At the r2SCAN on HSE06 geometries level, the Al_Zr-Hf_Zr associate in monoclinic ZrO2 in P2_1/c, no. 14 (charge 0, spin 1/2, about C1 symmetry, nucleus: Hf with 7 O at 2.04 to 2.27 Å, part of the defect, 5.68 Å from the atom with the most spin) (remark: a lower, rearranged state exists; the isotropic part lacks core polarization) shows a ¹⁷⁷Hf isotropic hyperfine parameter a_iso of -0.14 MHz and a ¹⁷⁷Hf anisotropic hyperfine parameter b (A∥ = a + 2b) of 0.02 MHz.

According to DFT (PBEsol), Mn_i in cubic Sc2O3 (lowest-energy structure on the migration pathway) (remark: a rival form or path lies close; the supercell may bias an open shell's anisotropy; not checked against measurements) has a P_min (q = +3, EF at VBM), lowest principal value of the elastic dipole tensor Pij (P > 0 for expansion) of 6.6 eV, a second-largest principal value of the elastic dipole tensor Pij at q = +3 with the Fermi level at the valence band edge (positive sign for expansion) of 10.7 eV and a highest principal component of the elastic dipole tensor, P_max (charge state +3, Fermi level at the valence band maximum, positive for expansion of the host) of 15.6 eV.

At the ωB97X-D3(BJ) level, the gas-phase ligand exchange TiF4 + SiCl(CH3)3 → TiClF3 + SiF(CH3)3 shows an entropy of activation at 298 K and 1 bar (singlet pathway, from separated reactants) of -167.5 J/(mol K) and a ΔZPE‡ (singlet, relative to separated reactants) of 3.6 kJ/mol.

At the optB88-vdW//rev-vdW-DF2 level, Al(acac)(CH3)2 adsorbed on Rh(100) (acac: acetylacetonate) (remark: the same calculation in rev-vdW-DF2 missed its lab check) shows a ΔE_ads (negative for stable adsorption) of -2.40 eV and an E_f (vs. Al(s), CH4(g), H2O(g), H2(g)) of 1.91 eV.

According to r2SCAN with HSE06 band edges, B_As in cubic Al3InAs4 in P-43m, no. 215 (alloy with an ordered atomic arrangement) (remark: not converged with the cell's size; may be too deep; only probably shallow) has an acceptor ionization energy (0/−) of 0.23 eV and a (0/−) CTL below the CBM of 1.92 eV.

According to optB88-vdW//rev-vdW-DF2, MoOCl4* → MoOCl3* + Cl* on Mo(321) precovered with 5.4 Al/nm² (simulation cell of 1.11 nm² in the surface plane) (remark: the same calculation in rev-vdW-DF2 missed its lab check on clean surfaces' barriers; an adsorbed state may be short-lived; it may split as it lands) has an activation barrier relative to the adsorbed reactant of 0.00 eV.

At the RPBE//r2SCAN+rVV10 level, the reaction HF(g) → F(surface) + 1/2 H2(g) on F-adsorbed Cu(100) (θ = 15.8 F/nm², initially adsorbate-free surface) (lateral cell area of 1.01 nm²) (remark: r2SCAN+rVV10 missed its lab check; a rebuilt layer, which a real surface needn't reach) shows an average reaction energy from zero to this coverage of 0.39 eV.

According to DFT (r2SCAN), P on S's site in zinc-blende ZnS in F-43m (charge +3) (remark: such values missed their lab check, which had only other elements) has a Zn 2p EB(defective) − EB(pristine) in the initial-state picture for an atom 2.3 Å from the defect centre of 1.71 eV, a Zn 2p EB(defective) − EB(pristine) in the initial-state picture for an atom 2.4 Å from the defect centre of 1.17 eV, a S 2p EB(defective) − EB(pristine) in the initial-state picture for an atom 2.6 Å from the defect centre of 2.22 eV, a S 2p EB(defective) − EB(pristine) in the initial-state picture for an atom 2.8 Å from the defect centre of 1.86 eV, a Zn 2p EB(defective) − EB(pristine) in the initial-state picture for an atom 3.0 Å from the defect centre of 1.89 eV and a Zn 2p EB(defective) − EB(pristine) in the initial-state picture for an atom 3.6 Å from the defect centre of 1.54 eV.

According to HSE06 on r2SCAN geometries, an In atom (bonded to 5 O and 1 H; to 5 O without the defect; 2.22 Å from the defect) at interstitial H (charge -1; as H on metal; nearest metals In at 1.8 Å, In at 2.2 Å, Ga at 2.7 Å, Zn at 2.8 Å and Ga at 2.9 Å) in amorphous In-Ga-Zn oxide (In:Ga:Zn = 2:1:2) (remark: such values missed their lab check, which had only other elements; a learned potential made the glass; usually not the lowest form at this charge) has a ¹¹⁵In quadrupolar coupling constant C_Q of -127 MHz.

At the RPBE on rescaled r2SCAN geometries level, Br_i in orthorhombic RhSi in Pnma, no. 62 (Br at its most stable position, relative to Br2 gas) (remark: not checked against measurements; the lowest interstitial has a host atom off its site, which may take a high barrier to reach; the small cell strains the interstitial, raising its energy) shows an energy of solution ΔE_sol (ZPE not included) of 5.74 eV and an impurity solution energy after r2SCAN zero-point correction of 5.76 eV.

According to PBEsol ΔSCF on HSE06 geometries, an O atom (bonded to 2 Si at 1.65 to 1.66 Å with an angle of 160°; 2.8 Å from the defect's centre; 2.4 Å into the amorphous SiO2 from the Si0.5Ge0.5/SiO2 interface at the channel's upper face) at a Si dangling bond (backed by one Ge, one O and one Si) with added OH (charge 0; 0.2 Å into the amorphous SiO2 from the Si0.5Ge0.5/SiO2 interface at the channel's upper face) in a stack of HfO2/SiO2 on Si0.5Ge0.5(001) strained to Si (remark: atoms' shifts narrowly missed their lab check; one small model of the interface; the alloy is an ordered stand-in) has an O 1s BE shift vs. the same atom without the defect of 0.19 eV, an O 1s core-level shift in the initial-state approximation, with respect to the same atom in the absence of the defect of 0.25 eV and a final-state term of ΔEB(O 1s) relative to the same atom in the defect-free model of -0.06 eV.

At the DFT (r2SCAN) level, monoclinic (P21/c) ZrO2 with Er on 6.25% of the cation sites and compensating vacancies on 1.56% of the O sites (clamped to the polar phase's (001) plane at -2% biaxial strain, in its own lowest orientation, one quasi-random Zr30Er2O63 cell) (remark: not checked against measurements) shows an energy relative to the polar orthorhombic Pca2_1 film of -28.0 meV per formula unit.

At the binary-encounter-Bethe (BEB) theory on G0W0 levels//ωB97X-D3(BJ) level, gaseous LaCl3(AsH3) (name: (arsine)trichlorolanthanum) (remark: not checked against measurements) shows a total electron impact ionisation cross-section at 12 eV of 0.708 Å², a total electron impact ionisation cross-section at 15 eV of 4.32 Å², a total electron impact ionisation cross-section at 20 eV of 9.70 Å², a total electron impact ionisation cross-section at 30 eV of 16.3 Å², a total electron impact ionisation cross-section at 50 eV of 21.0 Å² and a total electron impact ionisation cross-section at 70 eV of 21.4 Å².

According to DD-PBE0 on HSE06 geometries, Fe_Y in cubic Y2O3 in Ia-3, no. 206 (charge -2, spin 3/2, on the Y site with 6 O at a mean 2.28 Å, about C1 symmetry, nucleus: Y with 6 O at 2.25 to 2.36 Å, 3.2 Å from the atom with the most spin, mean of 2 alike) has a site spin magnetisation (Voronoi-cell integration) of -0.070 electrons.

At the DFT (r2SCAN) level, a Ga atom (bonded to 4 O; 2.76 Å from the defect) at an O vacancy (charge +2; the missing O was bonded to 2 In, 1 Ga and 1 Zn; nearest metals In at 2.3 Å, Zn at 2.5 Å, Ga at 2.8 Å, In at 2.8 Å and Ga at 3.0 Å) in In-Ga-Zn oxide (amorphous, 1:1:2 metal atomic ratio) (remark: not checked against measurements; a learned potential made the glass; without the cell's charged background, about 0.2 eV higher per unit of positive charge; with the core hole its sign may differ) shows an initial-state Ga 1s core-level binding energy shift relative to the Ga average in the defect-free film of 0.01 eV and a defect-induced initial-state shift in the Ga 1s binding energy of the same atom of 0.08 eV.

According to HSE06 on r2SCAN geometries, a Zn atom (bonded to 4 O; 3.45 Å from the defect) at an O vacancy (charge +2; the missing O was bonded to 4 Zn; nearest metals Zn at 1.9 Å, Zn at 1.9 Å, Zn at 2.1 Å, Zn at 2.3 Å and Zn at 3.4 Å) in amorphous In-Zn mixed oxide with a molar In-to-Zn ratio of 1:5 (remark: such values missed their lab check; a learned potential made the glass; includes a lasting rearrangement of the glass) has a nuclear quadrupole coupling constant C_Q of ⁶⁷Zn of -24.8 MHz.

At the DFT (r2SCAN) level, Sc diffusing by the vacancy mechanism in cubic AlRh in Pm-3m, no. 221 (substituting for Rh, as a complex with a vacant Rh site) (remark: not checked against measurements; may not be converged with the cell's size) shows a solute–vacancy binding enthalpy at 0 K (positive when the pair is bound) of 0.30 eV.

At the DFT (r2SCAN) level, the C_O-F_O associate in alpha-Al2O3 (lowest-energy configuration for each charge state) (remark: the spin is unsure; the supercell may bias an open shell's anisotropy; not checked against measurements) shows a ∂E^f/∂ε_biax, (001) plane, tensile ε > 0, q = +1, EF = VBM of -57 meV/%, a lowest slope of formation energy vs. tensile strain among defect orientations, uniaxial stress along [100], charge +1, Fermi level at the valence band maximum of -23 meV/% and a strain coefficient of the formation energy (tension positive) for uniaxial loading along [100] with free lateral relaxation, most positive over orientations, charge +1, Fermi level at EV of -17 meV/%.

According to HSE06 ΔSCF on r2SCAN+rVV10 geometries, a C atom (in C3H9O4Si; bonded to 3 H and O; one of 2 alike) of the adsorbed product of the step O-SiMe2(OMe)* + O3 → O-SiMe(OMe)(OOOMe)* (earlier: SiMe2(OMe)2 binds at O-H and loses OMe as MeOH) on hydroxylated α-cristobalite SiO2(101) (single silanols, 4.9 OH/nm²) (surface coverage 0.61 nm⁻²) (remark: its lab check passed, but had no case like this; the product may have lower forms) has an EB(C 1s) (adsorbate-free surface E_vac = 0, calibrated to one experimental line) of 292.27 eV.

According to HSE06-D3(BJ)//r2SCAN+rVV10, the etch step (*N)2(*NH)SiF + HF(g) + MeOH(g) → (*N)2SiF2···*NH2 + CH3OH(g) (HF adding across the Si-N back bond (to *NH), with MeOH as the proton's relay) on β-Si3N4(0001) slab capped with 6.0 NH2/nm² and 6.0 NH/nm² (periodic slab with a lateral area of 1.50 nm²) (remark: not checked against measurements) has a ΔE_ads of the co-adsorbed reactant pair (negative if favorable) of -1.41 eV, a ΔE (separated reactants → separated products) of 0.24 eV, an E(adsorbed products) − E(separated reactants) of -0.39 eV and an energy required to desorb the volatile reaction product of 0.63 eV.

At the DFT (r2SCAN) level, an In atom (bonded to 5 O; 2.56 Å from the defect) at interstitial H (charge +1; as a hydroxyl; nearest metals Zn at 2.4 Å, Zn at 2.5 Å, In at 2.6 Å, In at 2.7 Å and In at 2.7 Å) in amorphous In-Zn oxide (In:Zn = 1:3) (remark: not checked against measurements; a learned potential made the glass; without the cell's charged background, about 0.2 eV higher per unit of positive charge; with the core hole its sign may differ) shows an initial-state In 1s core-level binding energy shift relative to the In average in the defect-free film of 0.15 eV and a defect-induced initial-state shift in the In 1s binding energy of the same atom of 0.28 eV.

According to DFT (r2SCAN), Bi_Si in orthorhombic Si2CN4 in Aea2, no. 41 has a Bader charge of the Bi atom in charge state +1 of 2.05 e, a Bader charge of the Bi atom in charge state -1 of 1.74 e, a Bader charge of the Bi atom in charge state -2 of 1.21 e and a Bader charge of the Bi atom in charge state -3 of 0.61 e.

According to DFT (r2SCAN), an O atom (bonded to 2 Ga and 1 Zn; 3.67 Å from the defect) at an O vacancy (charge +2; the missing O was bonded to 2 Ga and 1 Zn; nearest metals Zn at 1.8 Å, Ga at 2.1 Å, Ga at 2.6 Å, Zn at 3.0 Å and Ga at 3.3 Å) in amorphous Ga-Zn mixed oxide with a molar Ga-to-Zn ratio of 2:1 (remark: not checked against measurements; a learned potential made the glass; without the cell's charged background, about 0.2 eV higher per unit of positive charge; with the core hole its sign may differ) has an initial-state O 1s core-level binding energy shift relative to the O average in the defect-free film of -0.19 eV and a defect-induced initial-state shift in the O 1s binding energy of the same atom of 0.19 eV.

At the r2SCAN+rVV10 level, the band of the antisymmetric Ge-H stretch of GeH3 bonded to Ge (mixed with the antisymmetric Ge-H stretch of GeH3 bonded to Si; 2 modes per cell) at the reacting site after the step Ge2H6(g) → GeH3* + GeH3* (at the two atoms of one dimer (bare Si and bare Ge)) on otherwise hydrogen-saturated 2×1 silicon (001) surface (lateral cell size 2.4 nm²) (remark: the product may have lower forms) shows a harmonic wavenumber of the lowest mode in the band of 2141 cm⁻¹ and a harmonic frequency ω of the band's highest-frequency mode of 2145 cm⁻¹.

According to DFT (PBEsol), the (5 5 3) surface plane of cubic TiN in Fm-3m, no. 225 (stepped surface vicinal to Ti-ended (111), unreconstructed, first excited edge termination in PBEsol at mid-range μ, 2-fold coordinated Ti as least-coordinated atom, 0.33 fewer N atoms per period than bulk and terraces) (remark: not checked against measurements) has a surface energy (chemical potentials midway between the pure elements' limits) of 4.18 J/m2.

According to DFT (r2SCAN), Pd on Nb's site in NbB2 in P6/mmm (remark: not checked against measurements; the ideal crystal is unstable in this method) has a Pd impurity formation energy, referenced to bulk Pd and bulk Nb of 2.95 eV.

At the optB88-vdW on rev-vdW-DF2 geometries level, an ordered monolayer of the thiol C6H6S (R-SH → RS* + ½ H2, R = phenyl) on bare β-Mo2N(001) (3.69 × 10¹⁴ molecules/cm², 2 per cell) (remark: not checked against measurements; r2SCAN+rVV10's magnetism here may be an artefact; the uncoated surface has a lower, rebuilt form; a ring has leant over, and binds through its carbons) shows a SAM formation energy per molecule vs the unfunctionalized surface and gas-phase precursor (negative if exothermic) of -2.52 eV.

According to r2SCAN+rVV10, the reaction Si2H6(g) → SiH3* + SiH3* (dissociative adsorption) at the two atoms of one dimer (bare As and bare As) on clean GaAs(001)-β2(2×4) (first-layer dimer, supercell area 2.55 nm²) has a difference in zero-point energy between the transition state and the adsorbed state of -0.02 eV, a zero-point energy correction to the transition-state energy relative to the separated reactants of -0.01 eV, a zero-point vibrational energy (ZPVE) correction to the adsorption energy of the reactant before it reacts of 0.01 eV and a ZPE(product) − ZPE(separated reactants) of 0.02 eV.

According to LAK + Landauer transport, the Mg_Si substitutional defect at the (011) twin boundary of MnP-type NiSi (3.01 solutes per nm² of boundary) (remark: the same calculation in r2SCAN missed its lab check on pure metals' clean boundaries; the solute hardly binds there; the solute's site lies off the boundary plane; may not be converged) has a solute contribution to the specific grain boundary resistance of 0.54 fΩ m², an area-normalized resistance of 2.43 fΩ m², an average reflection probability R of 57.6 % and a G/A (Landauer) of 0.2374 ×10¹⁵ S/m².

According to LAK on r2SCAN geometries, an O atom (bonded to 1 In, 1 Ga and 2 Zn; 2.76 Å from the defect) at an O vacancy holding one H (charge -1; as H on metal; the missing O was bonded to 2 In and 1 Ga; nearest metals Ga at 2.0 Å, In at 2.4 Å, In at 2.4 Å, Zn at 3.1 Å and Ga at 3.1 Å) in In-Ga-Zn oxide (amorphous, 2:1:3 metal atomic ratio) (remark: such values missed their lab check; a learned potential made the glass; it may ionize in a larger cell; metals trap two of the electrons, and in HSE06 such forms are almost never as stable as charge +1; includes a lasting rearrangement of the glass; the sign means little, as η is near 1) has a C_Q(¹⁷O) of -3.66 MHz.

According to DD-PBE0 on HSE06 geometries, the Al_Hf-N_O associate in ferroelectric orthorhombic HfO2 (charge +1, spin 1/2, on the O site with 3 Hf at a mean 2.10 Å, about C1 symmetry, nucleus: Hf with 6 O at 2.03 to 2.20 Å and 1 N at 2.34 Å, 2.34 Å from the atom with the most spin) (remark: the electron may be partly the host's own; the isotropic part lacks core polarization) has a ¹⁷⁷Hf isotropic hyperfine parameter a_iso of -14.5 MHz and a ¹⁷⁷Hf anisotropic hyperfine parameter b (A∥ = a + 2b) of -0.59 MHz.

At the HSE06 (partly with r2SCAN force constants) + T-matrix and Boltzmann transport level, C on O's site in α-Ga2O3 in R-3c (charge -1, 1 unpaired electron, no free-carrier scattering, averaged over directions) (remark: the same calculation in r2SCAN missed its lab check on dopants that give free carriers; the defect's scattering is probably a little low; leaves out scattering by the defect's spin or reorientation; the change in the bonds probably reaches beyond the atoms calculated) shows a defect concentration at which κ_latt(300 K) is 10% below its defect-free value of 2.2e+20 per cm³.